When Cd₄SSe₂Te [R3m, no. 160] (+2% (101̄0) biaxial strain) is calculated with DFT (r2SCAN), the energy relative to the unstrained cell is 5.122 meV/atom and the mean in-plane stress, positive in tension is 1.388 GPa.